Simulation summary

tetragonal intermetallic LaNi$_{2}$Zn$_{4}$ in P4$_{2}$/mnm / DFT-r2SCAN (remark: metallic, and in good metals electrons carry most of the heat) / B/G ratio: 3.02 / longitudinal speed of sound: 4.38 km s⁻¹ / shear-wave speed c$_{s}$: 2.10 km s⁻¹ / Debye velocity: 2.36 km s⁻¹ / Debye characteristic temperature: 281 K / glass limit of κ$_{lat}$: 0.76 W m⁻¹ K⁻¹
tetragonal ZnNiMnO$_{4}$ (zinc nickel manganese oxide) in P4$_{1}$22 / r2SCAN+U / B/G ratio: 2.56 / longitudinal speed of sound: 7.13 km s⁻¹ / shear-wave speed c$_{s}$: 3.61 km s⁻¹ / Debye velocity: 4.05 km s⁻¹ / Debye characteristic temperature: 557 K / glass limit of κ$_{lat}$: 1.7 W m⁻¹ K⁻¹